r²SCAN+U, scaled to measurement predicts that LiZn2GaO4 (Pmn21) has a Mn²⁺ emission energy (r2SCAN+U) of 2.38 eV.